DFT results

Within PBEsol at r2SCAN's lattice, an In(Hf)-S(O) pair in monoclinic HfO2 (defect charge +3, O site with CN = 4, C1 point symmetry) is found to have a mean distance from S to 2 O neighbours (for the defect's S) of 1.618 Å.
A Be(Ga)-S(O) pair in monoclinic Ga2O3 (net charge +3, Ga and O sites with coordination numbers 6 and 4 respectively, near-Cs geometry of C1 symmetry) was studied in RPBE at r2SCAN's lattice (remark: the structure may be metastable in r2SCAN), where its mean distance from S to 2 O neighbours (for the defect's S) equals 1.595 Å and its bond length Be-O (the shortest at the defect) equals 1.579 Å.